DFT results

According to LAK on r2SCAN geometries, a Ga atom (bonded to 4 O at 1.82 to 1.96 Å) in non-crystalline In-Ga oxide of metal composition In:Ga = 1:2 (quenched sample no. 6, free of defects) (remark: such values missed their lab check; a learned potential made the glass; the sign means little, as η is near 1) has a ⁷¹Ga quadrupole coupling constant (C_Q) of 32.1 MHz.
At the LAK on r2SCAN geometries level, a Ga atom (bonded to 4 O; to 5 O without the defect; 3.96 Å from the defect) at an O vacancy holding one H (charge -1; as H on metal; the missing O was bonded to 1 In and 3 Ga; nearest metals Ga at 1.8 Å, Ga at 2.0 Å, In at 2.5 Å, Ga at 2.5 Å and Ga at 3.1 Å) in amorphous indium gallium zinc oxide with an atomic ratio of In:Ga:Zn = 1:4:1 (remark: such values missed their lab check; a learned potential made the glass; metals trap two of the electrons, and in HSE06 such forms are almost never as stable as charge +1) shows a ⁷¹Ga quadrupole coupling constant (C_Q) of -17.0 MHz.
At the LAK on r2SCAN geometries level, a Ga atom (bonded to 4 O; 3.47 Å from the defect) at interstitial H (charge -1; as a hydroxyl; nearest metals In at 2.5 Å, Ga at 2.6 Å, Ga at 2.6 Å, In at 3.0 Å and Ga at 3.2 Å) in non-crystalline In-Ga oxide of metal composition In:Ga = 1:5 (remark: such values missed their lab check; a learned potential made the glass; metals trap two of the electrons, and in HSE06 such forms are almost never as stable as charge +1; the sign means little, as η is near 1) shows a ⁷¹Ga quadrupole coupling constant (C_Q) of -14.6 MHz.
According to LAK on r2SCAN geometries, a Ga atom (bonded to 4 O at 1.80 to 1.88 Å) (the higher in coupling of 2 such) in non-crystalline Ga-Zn oxide of metal composition Ga:Zn = 5:1 (quenched sample no. 7, free of defects) (remark: such values missed their lab check; a learned potential made the glass) has a ⁷¹Ga quadrupole coupling constant (C_Q) of 13.6 MHz.